Computed values

CsBaAcBr6 (P-31c); r²SCAN+rVV10; DOS-weighted average of E − E_VBM over occupied Ac 5f states: -0.48 eV; 4p-projected electron count per Br site in the occupied bands: 5.6; DOS-weighted average of E − E_VBM over occupied Br 4p states: -0.70 eV
Cs2CuNbSe4 (Fddd); r²SCAN+rVV10; DOS-weighted average of E − E_VBM over occupied Se 4p states: -2.15 eV
tetragonal KNdTe4 (potassium neodymium telluride) (P4/nbm); r²SCAN+rVV10; DOS-weighted average of E − E_VBM over occupied Te 5p states: -2.87 eV
monoclinic KGe5Br11 (C2/m); r²SCAN+rVV10; DOS-weighted average of E − E_VBM over occupied Br 4p states: -2.35 eV
monoclinic LiBa2GaSe4 (lithium barium gallium selenide) (P2_1/m); r²SCAN+rVV10; DOS-weighted average of E − E_VBM over occupied Se 4p states: -1.73 eV
tetragonal KSn2Br5 (potassium tin bromide) (I4/mcm); r²SCAN+rVV10; DOS-weighted average of E − E_VBM over occupied Br 4p states: -1.96 eV
Rb2PbBr3Cl (Immm); r²SCAN+rVV10; DOS-weighted average of E − E_VBM over occupied Br 4p states: -2.01 eV; 3p-projected electron count per Cl site in the occupied bands: 5.6; DOS-weighted average of E − E_VBM over occupied Cl 3p states: -2.98 eV
CaLaCuS3 (Pnma); DFT (r2SCAN); DOS-weighted average of E − E_VBM over occupied S 3p states: -2.77 eV
triclinic TlBa2MnCl8 (thallium barium manganese chloride) (P-1); r²SCAN+U+rVV10; DOS-weighted average of E − E_VBM over occupied Mn 3d states: -3.80 eV; 3p-projected electron count per Cl site in the occupied bands: 5.6; DOS-weighted average of E − E_VBM over occupied Cl 3p states: -1.83 eV
rhombohedral Au3SbS3 (R3c); DFT (r2SCAN); DOS-weighted average of E − E_VBM over occupied S 3p states: -3.40 eV
monoclinic CsCoScCl6 (cesium cobalt scandium chloride) (C2); r²SCAN+U+rVV10; DOS-weighted average of E − E_VBM over occupied Cl 3p states: -1.68 eV
Tl2AgBrCl3 (Amm2); r²SCAN+rVV10; DOS-weighted average of E − E_VBM over occupied Br 4p states: -2.01 eV; 3p-projected electron count per Cl site in the occupied bands: 5.4; DOS-weighted average of E − E_VBM over occupied Cl 3p states: -2.55 eV
BaLaAuTeS2 (Cmcm); r²SCAN+rVV10; DOS-weighted average of E − E_VBM over occupied S 3p states: -2.67 eV
CsH2SI (Pmma); r²SCAN+rVV10; DOS-weighted average of E − E_VBM over occupied I 5p states: -0.45 eV
orthorhombic BaNiNpS3 (barium nickel neptunium sulfide) (Cmcm); DFT (r2SCAN); DOS-weighted average of E − E_VBM over occupied Np 5f states: -1.11 eV; 3p-projected electron count per S site in the occupied bands: 4.8; DOS-weighted average of E − E_VBM over occupied S 3p states: -3.92 eV
orthorhombic AgCuHfSe3 (silver copper hafnium selenide) (Cmcm); DFT (r2SCAN); DOS-weighted average of E − E_VBM over occupied Se 4p states: -3.53 eV
orthorhombic CsCeNiS3 (cesium cerium nickel sulfide) (Cmcm); r²SCAN+rVV10; DOS-weighted average of E − E_VBM over occupied Ni 3d states: -1.68 eV; 3p-projected electron count per S site in the occupied bands: 4.7; DOS-weighted average of E − E_VBM over occupied S 3p states: -2.90 eV
orthorhombic RbCuHfTeS2 (Cmcm); r²SCAN+rVV10; DOS-weighted average of E − E_VBM over occupied Te 5s states: -12.08 eV; 5p-projected electron count per Te site in the occupied bands: 4.7; DOS-weighted average of E − E_VBM over occupied Te 5p states: -3.53 eV; 3p-projected electron count per S site in the occupied bands: 4.8; DOS-weighted average of E − E_VBM over occupied S 3p states: -4.31 eV
rhombohedral KLaSe2 (potassium lanthanum selenide) (R-3m); r²SCAN+rVV10; DOS-weighted average of E − E_VBM over occupied Se 4p states: -1.04 eV
CsAg3ZrSe4 (P-43m); r²SCAN+rVV10; DOS-weighted average of E − E_VBM over occupied Se 4p states: -2.22 eV
cubic Cs2LiGdBr6 (cesium lithium gadolinium bromide) (Fm-3m); r²SCAN+rVV10; DOS-weighted average of E − E_VBM over occupied Br 4p states: -1.19 eV
GaV4Te4Se4 (F-43m); DFT (r2SCAN); DOS-weighted average of E − E_VBM over occupied Te 5s states: -11.53 eV; 5p-projected electron count per Te site in the occupied bands: 4.3; DOS-weighted average of E − E_VBM over occupied Te 5p states: -3.02 eV; 4p-projected electron count per Se site in the occupied bands: 4.4; DOS-weighted average of E − E_VBM over occupied Se 4p states: -3.55 eV
monoclinic Pb3SbBr3 (P2_1/m); r²SCAN+rVV10; DOS-weighted average of E − E_VBM over occupied Sb 5p states: -2.02 eV; 4p-projected electron count per Br site in the occupied bands: 5.4; DOS-weighted average of E − E_VBM over occupied Br 4p states: -3.39 eV
triclinic UI4Br (P-1); r²SCAN+rVV10; DOS-weighted average of E − E_VBM over occupied Br 4p states: -1.98 eV
triclinic Si2C2H3Cl5 (P-1); r²SCAN+rVV10; DOS-weighted average of E − E_VBM over occupied Cl 3p states: -2.32 eV
rhombohedral RaThSb2 (radium thorium antimonide) (R-3m); r²SCAN+rVV10; DOS-weighted average of E − E_VBM over occupied Sb 5p states: -1.42 eV
RbIn3Br6 (P21/c); r²SCAN+rVV10; DOS-weighted average of E − E_VBM over occupied Br 4p states: -2.31 eV
monoclinic Tl5AtCl4 (C2/m); r²SCAN+rVV10; DOS-weighted average of E − E_VBM over occupied Cl 3p states: -2.33 eV
Hg2SnS2Br2 (P21/c); r²SCAN+rVV10; DOS-weighted average of E − E_VBM over occupied S 3p states: -2.85 eV; 4p-projected electron count per Br site in the occupied bands: 5.5; DOS-weighted average of E − E_VBM over occupied Br 4p states: -2.24 eV
Tl3Mn2SnCl9 (P-3m1); r²SCAN+U+rVV10; DOS-weighted average of E − E_VBM over occupied Sn 5s states: -4.53 eV; 5p-projected electron count per Sn site in the occupied bands: 1.3; 3p-projected electron count per Cl site in the occupied bands: 5.5; DOS-weighted average of E − E_VBM over occupied Cl 3p states: -2.97 eV
monoclinic NbTe4I (P2_1/c); r²SCAN+rVV10; DOS-weighted average of E − E_VBM over occupied I 5p states: -1.57 eV
RbTlCuBr6 (P1); r²SCAN+U+rVV10; DOS-weighted average of E − E_VBM over occupied Cu 3d states: -3.28 eV; 4p-projected electron count per Br site in the occupied bands: 5.4; DOS-weighted average of E − E_VBM over occupied Br 4p states: -1.55 eV